Simulation summary

TlScF6 (space group R-3) was studied in HSE, where its calculated band gap equals 5.83 eV.
Within r²SCAN, Mg2Cu2GaAl (space group Cmcm) is found to have a V/N of 15.3 Å³/atom.
The (121) surface of Ca2LaMg4Ge4 (space group Immm) was studied in r²SCAN, where its surface energy γ equals 0.73 J m⁻².
Within VASP (PBE+U), the Li–O pair defect (host: Ga18In18N36, thickness: 4 nm) is found to have an Et − Ev of 0.6798 eV and a log10 of the nonradiative SRH lifetime of -8.74 s.
Within VASP (PBE, rigid bands), CN|Si1Ge1Si1|F at −0.3% strain with 4×10¹² holes per cm² is found to have a band gap change due to the Stark effect of 12 meV, a gate bias of -4.13 V and a capacitive equivalent thickness of 1.93 nm.
Within HSE, orthorhombic iron diselenide is found to have a calculated minimum direct band gap of 2.18 eV.
Ra2Ca2Bi2O (space group P63/mmc) was studied in HSE, where its calculated minimum direct band gap equals 1.54 eV.
Measurements on Ni3S4 (Fd-3m) find a density of 4.7 g/cm³. Within GGA-PBE, trinickel tetrasulfide (Ni3S4) (space group P-3m1) is found to have a volumetric mass density of 5.01 g/cm³, a cohesive energy of the solid of 4.03 eV atom⁻¹ and a total density of states (TDOS) at EF of 0.74 per eV per atom.
Within r²SCAN, Li2WN2 (space group P63/mmc) is found to have a V/N of 8.7 Å³/atom.
PaUAs4 (space group Pmma) was studied in r²SCAN, where its largest atomic magnetic moment equals 1.93 μB, its magnetization equals 0.00 T, its spin polarization ratio at the Fermi energy (absolute value) equals 0.0 % and its energetic preference for ferromagnetism over the lowest-lying alternative ordering equals -6 meV per magnetic atom.
a crystal of GaP with magnesium doping of 10^18.9 per cm³, thermally annealed at 500 °C following 1000 °C growth at anion share 0.2 under hydrogen at 10^−2 bar was studied in VASP (PBEsol) (remark: in holes, at the solubility limit), where its log10 of the doping limit per cubic centimeter equals 19.09.
Within r2SCAN+rVV10, ScHf2Po3Te3 (space group P-31m) is found to have a calculated band gap of 0.00 eV.
Within r²SCAN, HfO2: the (−111) surface of monoclinic HfO2 with 2 Cl, 2 F and 2 H added, structure b3480a is found to have an energy relative to the initial configuration of -3.09 eV.
Na3H(OH)2 (space group C2/m) (element: Na, temperature: 600, vacancies: 2) was studied in PET-MAD, by classical dynamics (remark: an upper limit), where its log₁₀ of the sodium self-diffusion coefficient (or its upper limit) from molecular dynamics with a universal machine-learning potential at 600 K with 2% of Na sites vacant equals -6.57 cm²/s and its log₁₀ Na-ion conductivity (or upper bound) at 600 K with 2% Na vacancies from MD with a universal interatomic potential equals -1.60 S/cm.
SrSm2S2F4 (space group I4/mmm) was studied in r²SCAN (remark: 4f moments left out), where its magnetic moment equals 0.00 μB per atom.
Li2WS4 (space group I-42m) was studied in HSE, where its calculated minimum direct band gap equals 2.98 eV.
AcRh3B (space group Pm-3m) was studied in r²SCAN, where its formation enthalpy equals -0.65 eV atom⁻¹.
a crystal of MoTe2 grown at anion share 0.3 and a temperature of 650 °C, with phosphorus doping of 10^18 per cm³ was studied in VASP (PBEsol) (remark: in holes, at the solubility limit), where its log10 of the doping limit per cubic centimeter equals 15.37.
the H2N–Si(O)–NH–Si–NH2 surface dimer (strain ε = −1%) was studied in VASP (PBE, half hole), where its ΔEB(O 1s) equals -1.25 eV and its 2p core-level shift (CLS) of the right-hand silicon atom equals 1.19 eV.
ScInF6 (space group R-3) was studied in r²SCAN, where its magnetic moment equals 0.00 μB per atom.
0.6 µm of AlAs, doped to 1e15 cm⁻³ was studied in VASP (PBE), where its BV equals 27.1 V and its impact ionisation threshold for electrons equals 2.98 eV.
The (10-12) surface of HfTi2 (space group P6/mmm) was studied in r²SCAN, where its work function φ equals 3.65 eV.
Within r²SCAN, Rh2GaSi (space group P21/m) is found to have a magnetic moment of 0.00 μB per atom.
Within VASP (PBE), 0.92 µm of Ga4AsP3, doped to 1e15 cm⁻³ is found to have a BV of 36.8 V and a field strength for a hole impact ionisation rate of 10⁴ per cm of 0.373 MV/cm.
Within an optimally tuned hybrid with spin-orbit coupling, Cs3Hg2F7 (space group I4/mmm) is found to have a calculated band gap of 5.13 eV.
Within HSE06+D3, LuOAt (space group C2/m) is found to have a formation enthalpy of -2.73 eV atom⁻¹.
LaB4N5(10-2) surface (space group P21) was studied in r2SCAN+rVV10, where its surface energy γ equals 0.80 J m⁻².
GeH2(OMe)(NH2), 200 °C was studied in B3LYP-D3(BJ), where its transition state energy ETS on the oxide surface equals 0.17 eV and its reaction energy E_rxn on the oxide substrate equals -0.49 eV.
Within r²SCAN, AcAlGe(112) surface (space group I41md) is found to have a surface energy γ of 0.84 J m⁻².
CsSiN2H (space group Cmcm) was studied in r2SCAN+rVV10, where its magnetic moment equals 0.00 μB per atom.
the anion-first CdS-on-Ga3InAs4 heterostructure containing Ga–Se pairs at a strain of +0% was studied in our DFT code (r2SCAN) (remark: positive if it keeps its carrier in the second material), where its valence-band offset ΔEv equals 0.841 eV and its conduction-band offset ΔEc equals 0.246 eV.
Within r²SCAN, LaPt2B2C (space group I4/mmm) is found to have a formation enthalpy of -0.72 eV atom⁻¹.